Simulation summary

MoSe3 [Amm2] was studied in DFT-HSE06, where its calculated least direct gap equals 0.78 eV. orthorhombic Na2CdGe2S6 [#43] was studied in r2SCAN+rVV10, where its calculated least direct gap equals 2.22 eV. orthorhombic Bi2O2S [#58] was studied in DFT-HSE06, where its calculated least direct gap equals 2.09 eV, its density equals 8.96 g/cm³ and its energy above competing phases equals -3 meV/atom. Within DFT-HSE06, hexagonal SrZnOS [#186] is found to have a calculated least direct gap of 3.82 eV. trigonal KVWCl6 [#149] was studied in r2SCAN+U+rVV10, where its calculated least direct gap equals 3.40 eV. rhombohedral TiSbI3Cl4 [#148] was studied in DFT-HSE06, where its calculated least direct gap equals 2.35 eV. Within DFT-r2SCAN, MgFe2CrO6 [Pna21] is found to have a calculated least direct gap of 0.65 eV. Within DFT-r2SCAN, triclinic AgAuF5 [#2] is found to have a calculated least direct gap of 0.70 eV. Within DFT-HSE06, orthorhombic Na2Se3 [#36] is found to have a calculated least direct gap of 1.44 eV. tetragonal K3VO4 [#121] was studied in DFT-HSE06, where its calculated least direct gap equals 5.52 eV. Sr2Ge3O8 [R-3m] was studied in DFT-HSE06, where its calculated least direct gap equals 4.60 eV and its density equals 5.27 g/cm³. Within DFT-r2SCAN, tetragonal BiThO3F [#129] is found to have a calculated least direct gap of 3.76 eV. orthorhombic Sr2PdH4 [#62] was studied in r2SCANh, where its calculated least direct gap equals 2.80 eV, its density equals 4.70 g/cm³ and its energy above competing phases equals -18 meV/atom. tetragonal CsVOF3 [#100] was studied in DFT-r2SCAN, where its calculated least direct gap equals 2.17 eV. ZnAlSbTe [Pmm2] was studied in HSEsol, where its calculated least direct gap equals 1.50 eV, its density equals 4.99 g/cm³ and its energy above competing phases equals 49 meV/atom. tetragonal MgGa2S4 [#82] was studied in DFT-HSE06, where its calculated least direct gap equals 3.84 eV. Within PBE0, orthorhombic MgB2O4 [#60] is found to have a calculated least direct gap of 8.09 eV, a density of 2.64 g/cm³ and an energy above competing phases of 77 meV/atom. triclinic Co2AsO3(AsO4) [#1] was studied in r2SCAN+U, where its calculated least direct gap equals 1.14 eV. pyrite-type MnTe2 was studied in DFT-HSE06, where its calculated least direct gap equals 0.79 eV. CsRb2P [P63mc] was studied in DFT-HSE06, where its calculated least direct gap equals 0.80 eV. trigonal Na2PuF6 [#147] was studied in DFT-r2SCAN, where its calculated least direct gap equals 1.94 eV. Within DFT-HSE06, rhombohedral Ca3LaAs3 [#161] is found to have a calculated least direct gap of 1.63 eV. tetragonal Rb2PtBr5 [#139] was studied in HSEsol, where its calculated least direct gap equals 1.04 eV, its calculated band gap with spin-orbit coupling equals 0.98 eV, its density equals 4.56 g/cm³ and its energy above competing phases equals 23 meV/atom. monoclinic CsAuSe3 [#15] was studied in vdW-DF3-opt2, where its calculated least direct gap equals 1.06 eV.